First-principles data

orthorhombic In2 Pt3 Sb1 (No. 63) | DFT-r2SCAN | electron occupation of the 5d subshell per platinum atom 9.0 | barycentre of the filled part of the Pt 5d band referenced to the Fermi energy -3.57 eV | electron occupation of the 5s subshell per indium atom 1.2 | barycentre of the filled part of the In 5s band referenced to the Fermi energy -5.82 eV | electron occupation of the 5p subshell per indium atom 1.9 | barycentre of the filled part of the In 5p band referenced to the Fermi energy -3.76 eV
monoclinic Co1 O10 P2 V2 (No. 14) | r2SCAN+U | magnitude of the V quadrupole coupling constant 9.01 MHz | highest-frequency V NQR line 1.93 MHz | electric field gradient (EFG) V_zz at phosphorus nuclei -1.50 ×10²¹ V/m² | asymmetry parameter η of the P EFG tensor 0.94
monoclinic F4 O2 Os1 Tl2 (No. 12) | DFT-r2SCAN | electric field gradient (EFG) V_zz at fluorine nuclei 15.7 ×10²¹ V/m² | asymmetry parameter η of the F EFG tensor 0.20
monoclinic Al1 Ca2 Ga2 (No. 12) | DFT-r2SCAN | rigidity modulus 34.2 GPa | Young's modulus 83.6 GPa | ν 0.22 | ρ 3.51 g cm⁻³ | bulk modulus 50.1 GPa | universal anisotropy index A^U 0.37
ScHfSn4 (Amm2) | DFT-r2SCAN | magnitude of the Hf quadrupole coupling constant 289 MHz | highest-frequency Hf NQR line 62.0 MHz
orthorhombic Ni4 Si1 Sm1 (No. 65) | DFT-r2SCAN | reflectance at a wavelength of 450 nm 53 % | reflectance at a wavelength of 550 nm 60 % | reflectance at a wavelength of 633 nm 63 % | reflectance at a wavelength of 650 nm 64 %
triclinic Bi2 Cu1 F11 (No. 2) | DFT-r2SCAN | μ_0M 0.059 T | spin polarisation at the Fermi level -39 %
monoclinic Br6 In1 Li3 (No. 15) | r2SCAN+rVV10 | mean atomic volume 25 Å³ per atom
Ag2VO(P2O7) (P21/c) | r2SCAN+U | ⟨q_Bader⟩(Ag) 0.76 e | ⟨q_Bader⟩(V) 2.22 e | ⟨q_Bader⟩(P) 3.87 e | ⟨q_Bader⟩(O) -1.44 e
Rb2KNaO2 (Ibam) | DFT-r2SCAN | minimum Na–O interatomic distance 2.42 Å | minimum K–O interatomic distance 2.69 Å | minimum Rb–O interatomic distance 2.78 Å
monoclinic Co3 O6 Tl1 (No. 12) | r2SCAN+U | calculated minimum vertical gap between the valence and conduction bands 1.57 eV | calculated band gap in the presence of spin-orbit coupling 1.45 eV | calculated E_g^dir (with SOC) 1.58 eV
Sr2Pd3AuGa4 (P-4m2) | DFT-r2SCAN | real part of the relative permittivity at 633 nm -14 | imaginary part of the dielectric function at 633 nm 11
YAsSe (P4/nmm) | DFT-r2SCAN | electron occupation of the 4d subshell per yttrium atom 1.9 | electron occupation of the 4s subshell per arsenic atom 1.7 | barycentre of the filled part of the As 4s band referenced to the Fermi energy -10.48 eV | electron occupation of the 4p subshell per arsenic atom 3.4 | barycentre of the filled part of the As 4p band referenced to the Fermi energy -2.79 eV | electron occupation of the 4p subshell per selenium atom 4.6
rhombohedral Ni1 O4 Rb1 V1 (No. 148) | r2SCAN+U | formation energy -2.1 eV per atom
ZrPd4Au7 (P-1) | DFT-r2SCAN | resistivity–mean free path product along the worst axis 20.8 ×10⁻¹⁶ Ω m²
monoclinic Hf1 Na2 Pa2 Se6 (No. 12) | r2SCAN+rVV10 | formation energy -1.5 eV per atom
orthorhombic Ho2 Ni2 Pb1 (No. 65) | DFT-r2SCAN | Ho 5d contribution to N(E_F) in states per eV per Ho atom 0.52 | Ni 3d contribution to N(E_F) in states per eV per Ni atom 0.46 | Pb 6s contribution to N(E_F) in states per eV per Pb atom 0.039 | Pb 6p contribution to N(E_F) in states per eV per Pb atom 0.50
BaGeMoO5 (C2/c) | r2SCAN+U | electron DOS effective mass 6.4 m_e | N_c at 300 K 4e+20 cm⁻³ | energy distance to the next-lowest conduction band with the same spin orientation 0.00 eV | hole effective mass m_h* 0.57 m_e | hole DOS mass m_dh 5.1 m_e | hole effective density of states (Nv) at 300 K 2.9e+20 cm⁻³
tetragonal Cs2 F6 K1 Lu1 (No. 87) | DFT-r2SCAN | energy above the ground-state hull 0.0 meV/atom | cohesive energy per atom 4.77 eV per atom | ρ 4.80 g cm⁻³
orthorhombic La2 Pt9 Rh1 (No. 65) | DFT-r2SCAN | average Bader volume of La 19.9 Å3 | average Bader volume of Rh 16.6 Å3 | average Bader volume of Pt 18.4 Å3
orthorhombic Nb5 Pt1 (No. 65) | DFT-r2SCAN | Nb 4d contribution to N(E_F) in states per eV per Nb atom 0.67 | Pt 5d contribution to N(E_F) in states per eV per Pt atom 0.67
Na2TiO3 (C2/c) | DFT-r2SCAN | elastic tensor component C11 147 GPa | elastic tensor component C12 45.8 GPa | elastic tensor component C13 46.2 GPa | elastic tensor component C22 99.5 GPa | elastic tensor component C23 67.4 GPa | elastic tensor component C33 146 GPa
hexagonal Ge2 Ru3 Si1 Zr3 (No. 189) | DFT-r2SCAN | mean atomic volume 16 Å³ per atom
orthorhombic O8 U3 (No. 40) | r2SCAN+U | ⟨q_Bader⟩(U) 2.99 e | ⟨q_Bader⟩(O) -1.12 e